Simulation summary

At the r2SCAN level, scandium trialuminide (Al₃Sc) (No. 221) (L1₂ structure, uniaxial deformation normal to (100) with the transverse lattice parameters held fixed) (remark: past the first instability in r2SCAN) shows a strain energy (at 33% tensile strain) of 523.6 meV/atom and a strain energy (at 36% tensile strain) of 583.7 meV/atom.
At the r2SCAN level, zirconium carbide (ZrC) (No. 225) (pure shear stress on the (110) plane in the [1-10] direction) (remark: past the first instability in r2SCAN) shows a strain energy (at 14% shear strain) of 134.1 meV/atom, a strain energy (at 17.5% shear strain) of 201.2 meV/atom, a strain energy (at 21% shear strain) of 275.8 meV/atom, a strain energy (at 24.5% shear strain) of 355.8 meV/atom, a strain energy (at 28% shear strain) of 439.1 meV/atom and a strain energy (at 31.5% shear strain) of 521.9 meV/atom.
At the r2SCAN level, an ordered alloy formed by replacing 1 out of every 16 Ru atoms with Mn in ruthenium (Ru) (No. 194) (charge-neutral Ru₁₅Mn cell with P-6m2 symmetry, under [0001] uniaxial tensile stress, remaining stresses zero) shows a strain energy (at 11.2% tensile strain) of 207.8 meV/atom, a strain energy (at 12.5% tensile strain) of 245.8 meV/atom, a strain energy (at 15% tensile strain) of 314.7 meV/atom and a strain energy (at 17.5% tensile strain) of 380.9 meV/atom.
At the r2SCAN level, an ordered alloy formed by replacing 1 out of every 16 Cu atoms with Pt in copper (Cu) (No. 225) (Cu₁₅Pt (neutral, Im-3m), loaded in tension along [110] with the transverse and shear stresses relaxed) shows a strain energy (at 10% tensile strain) of 28.9 meV/atom.
At the r2SCAN level, titanium dioxide (TiO₂) (No. 136) (rutile structure, shear on the (110) plane in the [001] direction, remaining stresses relaxed to zero) (remark: past the first instability in r2SCAN) shows a strain energy (at 3.5% shear strain) of 5.1 meV/atom, a strain energy (at 7% shear strain) of 20.3 meV/atom, a strain energy (at 10.5% shear strain) of 45.4 meV/atom, a strain energy (at 14% shear strain) of 80.0 meV/atom, a strain energy (at 17.5% shear strain) of 123.1 meV/atom and a strain energy (at 21% shear strain) of 173.5 meV/atom.